{"formula": "Ni3Pd (110) surface", "sg": "P4/mmm", "case": "film thickness 5.5 Å", "xc": "BLYP+SOC", "remark": "doubtful: it includes the strain energy of another functional's geometry", "surface energy σ [J/m²]": 1.2}
{"formula": "Sn2SbSe4", "sg": "Fdd2", "case": "(100) surface, 6.9 Å film", "xc": "rMS-RPBEl", "remark": "doubtful: it includes the strain energy of another functional's geometry", "surface energy σ [J/m²]": 0.1}
{"formula": "CoIr4 (0001) surface", "sg": "R-3m", "case": "film thickness 10.8 Å", "xc": "PBEsol+SOC", "surface energy σ [J/m²]": 2.6}
{"formula": "BaGa (11-20) surface", "sg": "P63/mmc", "case": "film thickness 16.8 Å", "xc": "DFT-HSE06", "remark": "doubtful: it includes the strain energy of another functional's geometry", "surface energy σ [J/m²]": 0.6}
{"formula": "Pd3Ag", "sg": "Pm-3m", "case": "(111) surface, 11.3 Å film", "xc": "r2SCAN+SOC", "remark": "doubtful: it includes the strain energy of another functional's geometry", "surface energy σ [J/m²]": 1.4}
{"formula": "Ca2MnBiO6", "sg": "C2/m", "case": "(010) surface, 8.3 Å film", "xc": "MACE-MPA-0 (machine-learned potential)", "remark": "not the ground state", "surface energy σ [J/m²]": 1.2}
{"formula": "As4GaIn4Sb (100) surface", "sg": "I-4m2", "case": "film thickness 6.5 Å", "xc": "MACE-MPA-0 (machine-learned potential)", "surface energy σ [J/m²]": 0.5}
{"formula": "Bi2CsRbS4 (100) surface", "sg": "C2", "case": "film thickness 15.7 Å", "xc": "PET-MAD-S 1.6 (machine-learned potential)", "surface energy σ [J/m²]": 0.2}
{"formula": "CdMg2O4Zn (100) surface", "sg": "I-42m", "case": "film thickness 4.7 Å", "xc": "DFT-r2SCAN", "surface energy σ [J/m²]": 2.5}
{"formula": "Ir5Rh4", "sg": "I4/mmm", "case": "(001) surface, 7.6 Å film", "xc": "DFT-r2SCAN", "surface energy σ [J/m²]": 3.0}
{"formula": "F3KSn (10-11) surface", "sg": "R-3", "case": "film thickness 10.7 Å", "xc": "SevenNet-0 (machine-learned potential)", "surface energy σ [J/m²]": 0.3}
{"formula": "Ag2Mg6Pt (10-10) surface", "sg": "P-3m1", "case": "film thickness 4.1 Å", "xc": "MS-PBEl", "remark": "doubtful: it includes the strain energy of another functional's geometry", "surface energy σ [J/m²]": 1.0}